DFT results

| formula | symmetry | method | remark | result |
|---|---|---|---|---|
| Zn₃Al₂Te₆ | #146 | HSE06 | - | calculated minimum direct energy gap 2.53 eV |
| BaMn₂F₆ | #162 | r2SCAN+U | the magnetic order is undecided | net spin moment 1.11 Bohr magnetons per atom |
| TaCo₂Pd | #166 | r²SCAN | - | formation energy per atom -0.16 eV atom⁻¹ |
| KMgBr₃ | #194 | r2SCAN+rVV10 | - | cell volume per atom 29.7 A^3/atom |
| SrCu₃Mn₄O₁₂ | #204 | r2SCAN+U | - | cell volume per atom 9.5 A^3/atom |
| Ag2MgGeO4 | I-4 | r²SCAN | - | net spin moment 0.00 Bohr magnetons per atom |
| ordered MgTe₀.₇₅Se₀.₂₅ | #221 | HSE06 | - | calculated minimum direct energy gap 1.07 eV |
| Hg2Cd2TeSe3 | C2 | r2SCAN+rVV10 | - | formation energy per atom -0.43 eV atom⁻¹ |